A neutral gold vacancy (V_{Au}) in cubic Cu4AuHf (space group F-43m) (24-atom supercell, referenced to the pure elements) was studied in r2SCAN+rVV10 (remark: doubtful: it includes the strain energy of another functional's geometry), where its formation energy equals 3.02 eV.
Within MACE-MPA-0 (machine-learned potential), cubic FeWV2 (space group Fm-3m) is found to have a ΔH_f of -0.06 eV per atom.
Within r²SCAN, a neutral Sn vacancy (6-fold site) in Ru3Sn2S2 (space group R-3m) (28-atom cell) is found to have a near-Fermi-level density of states (DOS, window half-width ≈ 0.4 eV) of 0.970 states/eV per atom.
Within TM, the monoclinic LaRb3Cl6(010) surface (space group C2/m) (film thickness 8.0 Å) (remark: doubtful: the run may have ended in a false, metastable or unconverged electronic or spin state) is found to have a conduction band minimum below the vacuum level of 2.28 eV.
Within r2SCAN+D3(BJ)-ATM, the tetragonal Ga2TiZr2(100) surface (space group P4/mbm) (film thickness 7.0 Å) is found to have a near-Fermi-level density of states (DOS, window half-width ≈ 0.2 eV) of 0.628 states/eV per atom, a spin polarization ratio near the Fermi energy of 1.52 % and a maximum site-projected spin moment of 1.202 μB.
Within PET-OMAD-S (machine-learned potential), hexagonal Bi2GaZr6 (space group P-62m) is found to have a bulk modulus of 100 GPa.
Within HSE06, the (001) surface of LaFeSi2 (space group Cmcm) (6.0 Å film) (remark: doubtful) is found to have an E_vac − E_F of 3.39 eV.
Within EAM (force field), Pd3AgCu2 (space group P-3m1) (remark: without LO-TO splitting) is found to have an ω_max(Γ) of 234 cm^-1.
Within PBEsol, monoclinic PbAg6Mg5 (space group C2/m) is found to have a near-Fermi-level density of states (DOS, window half-width ≈ 0.4 eV) of 0.274 states/eV per atom.
The (110) surface of TaWMoSi6 (space group I4mm) (4.5 Å film) was studied in r²SCAN, where its avg. NN distance r_NN equals 2.526 Å, its z_max − z_min of the slab's atomic positions equals 2.592 Å and its minimum interatomic distance equals 2.485 Å.
the monoclinic AuKBr3(100) surface (space group C2/m) (film thickness 5.4 Å) was studied in optB88-vdW, where its conduction band minimum below the vacuum level equals 4.93 eV.
Within PBEsol, the (010) surface of FeNiSe4 (space group P21/c) (11.6 Å film) is found to have an E_vac − E_F of 4.77 eV.